First-principles data

PBEsol gives Ga₃Ca₃N₅ [P1̄, triclinic] a net magnetic moment μ of 0.00 μB/atom.